First-principles data

* a-SiO2 with an OH site density of 4.1 sites/nm², bis(cyclopentadienyl)ruthenium adsorbed on a full inhibitor layer of bis(dimethylamino)dimethylsilane (bound by SiMe2(NMe2)2 + H* → SiC4H12N* + C2H7N; 2.1 per nm²), less one molecule per cell,, surface cell area 1.45 nm², p = 10 Pa: transition-state theory on r²SCAN+rVV10 (remark: not checked against measurements; one patch of a glass that a learned potential made; the reference layer relaxed to a lower form; the slab has a lower form; with estimated vibrations) log10(θ) at adsorption-desorption equilibrium for the intact molecule, 250 °C, reactions ignored -6.5
* a-InGaZnO4 with interstitial H, charge state -1, H bonded to Ga (1.55 Å), closest O 2.72 Å away from H: r²SCAN (remark: a learned potential made the glass; this method's wavenumbers just missed their lab check) highest hydrogen mode frequency, harmonic 1938 1/cm, Bader atomic charge of H -0.38 e
* gas-phase reaction Bi(NEt2)3 + H2O → Bi(NEt2)2(OH) + HNEt2: transition-state theory on ωB97M(2)//PBE0-D3(BJ) (remark: not checked against measurements; the reactants first form a complex; the barrier from the reactants' complex may be much higher) log10 of the pseudo-first-order rate constant in s⁻¹ at 100 Pa of co-reactant and 200 °C 1.8, log10 of the pseudo-first-order rate constant in s⁻¹ at 100 Pa of co-reactant and 300 °C 1.8, log10 of the pseudo-first-order rate constant in s⁻¹ at 100 Pa of co-reactant and 400 °C 1.9
* dissociation of adsorbed C2H2 into adsorbed CHC and adsorbed H on the Ru/Si-terminated (110) surface of CsCl-type RuSi: rev-vdW-DF2 C-H separation at the saddle point for the dissociating bond 1.57 Å, TS imaginary mode frequency with a frozen slab (absolute value) 824 1/cm, net Bader charge on the adsorbate in the activated complex -0.97 e, zero-point energy correction to the forward activation energy -0.19 eV
* gaseous RuF(CO)2, name: dicarbonylfluororuthenium: binary-encounter-Bethe (BEB) theory on Hartree-Fock orbitals with an ωB97M-V threshold (remark: not checked against measurements; Hartree-Fock's electronic state may differ from DFT's) Maxwell-averaged electron ionisation rate coefficient ⟨σv⟩ at T_e = 2 eV 1.2e-16 m³/s, Maxwell-averaged electron ionisation rate coefficient ⟨σv⟩ at T_e = 3 eV 1.1e-15 m³/s, Maxwell-averaged electron ionisation rate coefficient ⟨σv⟩ at T_e = 5 eV 8.8e-15 m³/s, Maxwell-averaged electron ionisation rate coefficient ⟨σv⟩ at T_e = 10 eV 5.4e-14 m³/s
* bimolecular gas-phase insertion step SiH2 + AlCl3 → Al(SiH2Cl)Cl2: ωB97X-D3(BJ) separation in the product of the aluminum and chlorine atoms whose bond was cleaved 3.65 Å, Mayer bond order (MBO) of the cleaved Al–Cl bond in the product 0.04, new Al–Si bond length in the product 2.42 Å, Mayer bond index for the Al-Si bond formed in the product 0.92, new Si–Cl bond length in the product 2.06 Å, Mayer bond index for the Si-Cl bond formed in the product 1.12
* orthorhombic C2LuNi (Amm2, No. 38): LAK (remark: not checked against measurements; the lattice has imaginary phonons at 295 K in one or more functionals) ballistic-limit conductance per cross-sectional area, current crossing the (001) plane 0.155 ×10¹⁵ S/m², ballistic-limit conductance per cross-sectional area, current crossing the (100) plane 0.584 ×10¹⁵ S/m², ballistic-limit conductance per cross-sectional area, current crossing the (010) plane 0.265 ×10¹⁵ S/m², ballistic-limit conductance per cross-sectional area, current crossing the (110) plane 0.469 ×10¹⁵ S/m², ballistic-limit conductance per cross-sectional area, current crossing the (101) plane 0.509 ×10¹⁵ S/m², ballistic-limit conductance per cross-sectional area, current crossing the (011) plane 0.230 ×10¹⁵ S/m²
* Cl loss from cyclic CH(SiCl)CHCHCHCH* to cyclic CH(Si)CHCHCHCH* and adsorbed Cl on Si-terminated CoSi2(111): rev-vdW-DF2 (remark: this method missed its lab check) reaction barrier measured from the adsorbed reactant 0.74 eV
* amorphous In-Ga-Zn oxide (In:Ga:Zn = 10:1:1), Zn atom (bonded to 4 O at 1.89 to 2.24 Å), defect-free, quenched sample 2: HSE06 on r²SCAN geometries (remark: such values missed their lab check; a learned potential made the glass) ⁶⁷Zn C_Q 31.0 MHz
* the gas-phase reaction BiHCl2 → BiCl2 + H: PBE0-D3(BJ) reactant Bi-H distance to the leaving group 1.797 Å, total Mayer-Wiberg bond order to the leaving ligand 0.94, reciprocal of the compliance constant of the bond that breaks 192 N/m, net Bader charge on the leaving group in the reactant -0.28 e, electronic dissociation energy with fragments kept at their geometries in the reactant 242 kJ mol⁻¹
* InGaZnO4 (R3m) containing 3.1×10²¹ cm⁻³ of Sb_Ga defects (25% of Ga sites), crystalline, Ga and Zn in distinct layers, ordered neutral dopants, lattice constants fixed at pristine r2SCAN values, SOC neglected: HSE06 on r²SCAN geometries (remark: not checked against measurements; one dopant per cell can't show mixed charge states) host-band free-carrier density normalised to the dopant density 0.00
* dissociative attachment process e + Co(O)H2 → H + Co(O)H⁻ in the gas phase: CCSD(T)//ωB97X-D3(BJ) (remark: not checked against measurements; some of this molecule's thresholds have a large triples correction; spin-contaminated; a species has a lower, rearranged form; the neutral has a lower form) minimum energy thermochemically required for the reaction at 0 K -0.64 eV